Simulation summary

Formula & Space group & System & Functional & Remark & Highest zone-center phonon frequency [cm⁻¹] \\
\hline
Ba$_2$Au$_4$ZnGaIn$_2$ & C222 & +2% (001) biaxial strain & HSE06 & without LO-TO splitting & 146 \\
Ti$_8$Fe$_3$Ni & P422 & lattice fixed to that of Zr$_8$Fe$_3$Ni & r2SCAN & without LO-TO splitting & 249 \\
Mg$_6$Si$_2$N & Fm-3m & - & PBEsol & without LO-TO splitting & 538 \\
CdInAlSe$_3$Te & P1 & - & r2SCAN & without LO-TO splitting & 356 \\
Ag$_5$H$_4$F & R-3m & - & SevenNet-l3i5 (machine-learned potential) & without LO-TO splitting & 795 \\
CaMgS$_2$ & Cmcm & - & LDA & without LO-TO splitting & 379 \\
Ag$_5$Sn & C2 & -1% (100) biaxial strain & r2SCAN & without LO-TO splitting & 160 \\
Cs$_2$GeCl$_5$Br & I4mm & uniaxial strain ∥ [110]: +1.6%, transverse dimensions constant & HSE06 & without LO-TO splitting & 306 \\